Calculated properties

crystal; method; remark; result
single Cu adatom on a 1-ML pseudomorphic Pt overlayer on Ru(0001); RPBE; "not checked against measurements; the added element's arrangement is assumed"; hopping diffusion barrier in the easiest direction 0.115 eV
single Cu adatom on Cu(100) under 1.5% biaxial compressive strain; r²SCAN+rVV10; not checked against measurements; "hopping diffusion barrier in the easiest direction 0.578 eV; barrier for exchange with a surface atom 1.070 eV"
single Cu adatom on Zr-substituted W(110) (Zr in 1/4 of the top layer); PBEsol; "not checked against measurements; the added element's arrangement is assumed"; hopping diffusion barrier in the easiest direction 0.772 eV
Mo adatom (single) on Mo(110), top layer Mo_3Bi in composition; r²SCAN+rVV10; "not checked against measurements; the adatom is metastable, as it's lower once it enters or rearranges the surface; it may sink or react before it hops; the adatom is partly embedded, or the surface buckles under it; the added element's arrangement is assumed"; "hopping diffusion barrier in the easiest direction 1.092 eV; hopping diffusion barrier in the second easiest direction 1.307 eV; barrier for exchange with a surface atom 0.334 eV"